GW (G0W0 from PBE) run on Al4PSb3 [P-4m2], +1.5% shear strain between [001] and [110] finished: calculated smallest direct gap = 1.351 eV
PBEsol run on CdZrO3 [R3c], +3% uniaxial strain along [1-100], other dimensions held finished: calculated smallest direct gap = 2.383 eV
r²SCANh run on ZrGeO4 (zirconium germanate) [P-4m2] finished: calculated smallest direct gap = 2.220 eV
GW (G0W0 from PBE) run on YInN2 [R-3m], at 1.5 GPa finished: calculated smallest direct gap = 2.676 eV